Simulation summary

Crystal  Symmetry  Method  Remark  Result
C1 In1 V1 Zr1  P-3m1  PET-OMAD-S (machine-learned potential)  -  isotropic shear modulus μ (Hill approximation) 77.18 GPa; Hill-averaged Young's modulus 192.2 GPa; single-crystal elastic constant C11 229.8 GPa; single-crystal elastic constant C12 73.30 GPa; single-crystal elastic constant C13 75.89 GPa; single-crystal elastic constant C33 222.7 GPa
Ba1 Pb1 Sr1  F-43m  GGA-PBEsol  -  isotropic shear modulus μ (Hill approximation) 10.84 GPa; Hill-averaged Young's modulus 27.94 GPa; single-crystal elastic constant C11 42.47 GPa; single-crystal elastic constant C12 11.94 GPa; single-crystal elastic constant C44 8.59 GPa; ν_VRH 0.289
S1 Sb6 Se2 Zn3  Cm  rVV10  doubtful: it relaxed to a cell whose proportions differ from the given one's by over 8%  isotropic shear modulus μ (Hill approximation) 15.78 GPa; Hill-averaged Young's modulus 40.83 GPa; ω_max(Γ) of the simulation cell 285.3 cm-1; mixing energy relative to ZnSb2Se and ZnSb2S in the R3m structure -1.169 meV/atom; ν_VRH 0.294
Cu2 Mo1 Ti3  P4/mmm  PET-OMat-S (machine-learned potential)  -  isotropic shear modulus μ (Hill approximation) 38.43 GPa; Hill-averaged Young's modulus 105.1 GPa; single-crystal elastic constant C11 182.7 GPa; single-crystal elastic constant C12 122.5 GPa; single-crystal elastic constant C13 107.2 GPa; single-crystal elastic constant C33 159.1 GPa
Ge1 Te1 Zr1  P4/nmm  PET-OMAD-S (machine-learned potential)  -  isotropic shear modulus μ (Hill approximation) 57.40 GPa; Hill-averaged Young's modulus 143.2 GPa; single-crystal elastic constant C11 153.7 GPa; single-crystal elastic constant C12 71.60 GPa; single-crystal elastic constant C13 66.12 GPa; single-crystal elastic constant C33 136.3 GPa
In2 S1 Sn1  I-42d  r²SCAN  -  isotropic shear modulus μ (Hill approximation) 17.77 GPa; Hill-averaged Young's modulus 46.95 GPa; single-crystal elastic constant C11 55.51 GPa; single-crystal elastic constant C12 38.37 GPa; single-crystal elastic constant C13 35.58 GPa; single-crystal elastic constant C33 62.61 GPa
CaTa2O6 (calcium metatantalate)  P4/mmm  DFT-LDA  -  isotropic shear modulus μ (Hill approximation) 97.25 GPa; Hill-averaged Young's modulus 254.8 GPa; single-crystal elastic constant C11 469.4 GPa; single-crystal elastic constant C12 59.84 GPa; single-crystal elastic constant C13 113.6 GPa
Cd3ZnSTe3  P3m1  PET-MAD-S 1.6+D3(BJ) (machine-learned potential)  -  isotropic shear modulus μ (Hill approximation) 15.94 GPa; Hill-averaged Young's modulus 42.88 GPa; single-crystal elastic constant C11 67.81 GPa; single-crystal elastic constant C12 36.06 GPa; single-crystal elastic constant C13 31.76 GPa; single-crystal elastic constant C33 81.88 GPa
Ir5 Sr1  P6/mmm  PET-OMat-S (machine-learned potential)  -  isotropic shear modulus μ (Hill approximation) 62.29 GPa; Hill-averaged Young's modulus 167.6 GPa; single-crystal elastic constant C11 231.8 GPa; single-crystal elastic constant C12 113.6 GPa; single-crystal elastic constant C13 159.6 GPa; single-crystal elastic constant C33 380.2 GPa
Al1 In1 O4 Zn1  Imma  GGA-PBEsol  -  isotropic shear modulus μ (Hill approximation) 78.40 GPa; Hill-averaged Young's modulus 203.3 GPa; ω_max(Γ) of the simulation cell 645.9 cm-1; mixing energy relative to ZnAl2O4 and ZnIn2O4 in the Fd-3m structure 64.92 meV/atom; ν_VRH 0.297; longitudinal acoustic velocity (polycrystalline average) 6.833 km s⁻¹
In1 Li1 Pt1 Zr1  F-43m  MACE-MPA-0 (machine-learned potential)  -  isotropic shear modulus μ (Hill approximation) 60.56 GPa; Hill-averaged Young's modulus 157.0 GPa; single-crystal elastic constant C11 181.1 GPa; single-crystal elastic constant C12 102.2 GPa; single-crystal elastic constant C44 80.71 GPa; ν_VRH 0.296
As1 Ba1 P1  P21/m  SevenNet-0 (machine-learned potential)  -  isotropic shear modulus μ (Hill approximation) 13.40 GPa; Hill-averaged Young's modulus 36.18 GPa; ν_VRH 0.350; longitudinal acoustic velocity (polycrystalline average) 3.500 km s⁻¹; polycrystalline transverse sound velocity 1.680 km s⁻¹; θD^el 184.4 K
La2 O12 Ta2 Y3  C2/m  GGA-PBEsol  -  isotropic shear modulus μ (Hill approximation) 65.31 GPa; Hill-averaged Young's modulus 171.7 GPa; ω_max(Γ) of the simulation cell 740.8 cm-1; mixing energy relative to La5Ta2O12 and Y5Ta2O12 in the C2/m structure 23.63 meV/atom; ν_VRH 0.315; longitudinal acoustic velocity (polycrystalline average) 5.927 km s⁻¹
Mg2Hg4TeSe5  Cm  PET-OMat-S (machine-learned potential)  -  isotropic shear modulus μ (Hill approximation) 14.11 GPa; Hill-averaged Young's modulus 37.92 GPa; ω_max(Γ) of the simulation cell 270.7 cm-1; mixing energy relative to MgHg2Te3 and MgHg2Se3 in the Imm2 structure 12.39 meV/atom; ν_VRH 0.344; longitudinal acoustic velocity (polycrystalline average) 3.084 km s⁻¹
ZrGeO4  I41/a  PET-OMAD-S (machine-learned potential)  -  isotropic shear modulus μ (Hill approximation) 89.71 GPa; Hill-averaged Young's modulus 236.6 GPa; single-crystal elastic constant C11 396.5 GPa; single-crystal elastic constant C12 171.1 GPa; single-crystal elastic constant C13 133.0 GPa; single-crystal elastic constant C33 314.7 GPa
Cl1 F1 H4 Rb2 Zn2  I4/mmm  rVV10  -  isotropic shear modulus μ (Hill approximation) 18.42 GPa; Hill-averaged Young's modulus 48.32 GPa; single-crystal elastic constant C11 126.6 GPa; single-crystal elastic constant C12 -0.61 GPa; single-crystal elastic constant C13 19.96 GPa; single-crystal elastic constant C33 63.98 GPa